Simulation summary

strontium orthogermanate (Sr₂GeO₄) (space group No. 14), (011)-oriented surface | r2SCAN meta-GGA | γ_surf 0.9 J/m^2